| compound | space group | case | theory | remark | result |
|---|---|---|---|---|---|
| BiTeSe4 | P2/m | 2D sheet, N = 2 layers | r²SCAN+D3(BJ) | - | near-Fermi-level density of states (DOS, window half-width ≈ 0.2 eV) 0.450 states/eV per atom |
| Zn2Pt3Ti2 | R-3m | (0001) slab, 19.9 Å slab | DFT-LDA | - | near-Fermi-level density of states (DOS, window half-width ≈ 0.2 eV) 0.507 states/eV per atom |
| Rb2SrSn2Se4 | C2/m | - | HSE12s | - | calculated E_gap 1.1 eV |
| K3BP2 | C2/c | neutral phosphorus monovacancy, 24-site supercell, all Δμ = 0 relative to the elemental phases | SOGGA | doubtful: it includes the strain energy of another functional's geometry | defect formation enthalpy ΔHf 3.4 eV |
| VMo4Si3 | - | (101) film, about 11 Å thick (on the ordered crystal's own axes) | HISS | - | calculated E_gap 0.0 eV |
| InTi2 | I4/mmm | - | HSEsol | - | near-Fermi-level density of states (DOS, window half-width ≈ 0.4 eV) 0.581 states/eV per atom |
| platinum (Pt) | Fm-3m | lead on a lattice site, 1 of 27 replaced | HISS | - | near-Fermi-level density of states (DOS, window half-width ≈ 0.4 eV) 1.045 states/eV per atom |
| L12 Rh3Ti | - | arsenic incorporated on the titanium sublattice, 1 of 8 replaced | r²SCAN+SOC | - | energy of substitution 2.0 eV |